Simulation summary

compound, system, functional, remark, result
clean Ru(0001), "reaction TaCl5 → TaCl4* + Cl* at a full inhibitor layer of butanethiol (bound by BuSH → C4H9S* + ½ H2; 5.7 per nm²), 1.57 nm² supercell", r2SCAN+rVV10, "not checked against measurements; the inhibitors move aside, over an unknown barrier", "reaction energy with the products still adsorbed, referenced to the separated reactants 0.83 eV"
clean Mo(110), "reaction C5H13O2Si* + H2 → C5H14O2Si + H* at a full inhibitor layer of trimethoxy(propyl)silane (bound by Si(nPr)(OMe)3 → SiC5H13O2* + CH2O* + ½ H2; 2.0 per nm²), 1.54 nm² supercell", r2SCAN+rVV10, this method missed its lab check on layers' densities and losses, "reaction energy with the products still adsorbed, referenced to the separated reactants -0.69 eV; E(separated products) − E(separated reactants) 1.07 eV; ΔE_des (gaseous product) 1.76 eV"
clean W(110), "reaction C3H7O* + H2O → iPrOH + OH* at a full inhibitor layer of isopropanol (bound by iPrOH → C3H7O* + ½ H2; 4.0 per nm²), 1.48 nm² supercell", r2SCAN+rVV10, this method missed its lab check on layers' densities and losses, "reaction energy with the products still adsorbed, referenced to the separated reactants -0.37 eV; E(separated products) − E(separated reactants) 0.71 eV; net reaction energy with reactants and products at infinite separation and the surface annealed 0.38 eV; ΔE_des (gaseous product) 1.08 eV"
wurtzite CoO(0001) with 5.7 bridging OH per nm² (a model of cobalt's native oxide), "reaction [C4H9O3P]H* + Ru(EtCp)2 → [C4H9O3P]Ru(EtCp)* + EtCpH (Ru(EtCp)2 = bis(ethylcyclopentadienyl)ruthenium) at a full inhibitor layer of butylphosphonic acid (bound by BuPO3H2 → PC4H10O3* + H*; 2.8 per nm²), 1.40 nm² cell", optB88-vdW//r2SCAN+rVV10, not checked against measurements; this method nearly closes the oxide's gap, "reaction energy with the products still adsorbed, referenced to the separated reactants -0.40 eV"
"methylated amorphous SiO2 (a model of SiOCH), with 2.8 Si-CH3 and 1.4 OH per nm², carrying the product of O-H* + Mo(PhEt)2 → O-Mo(PhEt)(PhEt·H)*", "reaction Mo(PhEt)(PhEt·H)* + H2 → MoH(PhEt)* + PhEt·H2, 1.45 nm² supercell", rev-vdW-DF2//r2SCAN+rVV10, not checked against measurements; one patch of a glass that a learned potential made; the precursor's own reaction is doubtful; the slab may have a lower form, "reaction energy with the products still adsorbed, referenced to the separated reactants 0.61 eV; E(separated products) − E(separated reactants) 1.10 eV; ΔE_des (gaseous product) 0.49 eV"
TiN(111) slab with NH groups filling all the positions that would continue the N sublattice, "reaction Ru(dmbd)(CO)3 → Ru(dmbd)(CO)2* + CO (Ru(dmbd)(CO)3 = tricarbonyl(2,3-dimethylbutadiene)ruthenium), 0.93 nm² supercell", r2SCAN+rVV10, "not checked against measurements; a product has no bond to the surface, and might desorb", "reaction energy with the products still adsorbed, referenced to the separated reactants 0.80 eV; E(separated products) − E(separated reactants) 1.02 eV; ΔE_des (gaseous product) 0.21 eV"
disordered RuO2 on Ru(0001) with an OH density of 3.8 nm⁻² (ruthenium native-oxide model), "reaction O-H* + RuCp2 → O-Ru(C5H5)* + CpH (RuCp2 = bis(cyclopentadienyl)ruthenium), 1.57 nm² supercell", optB88-vdW//r2SCAN+rVV10, not checked against measurements; its electronic state is in doubt; one patch of a glass that a learned potential made, "reaction energy with the products still adsorbed, referenced to the separated reactants -0.70 eV; E(separated products) − E(separated reactants) 0.66 eV; net reaction energy with reactants and products at infinite separation and the surface annealed 0.15 eV; ΔE_des (gaseous product) 1.36 eV"
"monoclinic ZrO2(-111), hydroxylated (4.5 bridging OH per nm²)", "reaction Ru(acac)2(CO)2 → RuC12H14O6* (in which its C bonds to the surface's O; Ru(acac)2(CO)2 = bis(acetylacetonato)dicarbonylruthenium), 1.33 nm² supercell", rev-vdW-DF2//r2SCAN+rVV10, not checked against measurements, "reaction energy with the products still adsorbed, referenced to the separated reactants -1.02 eV"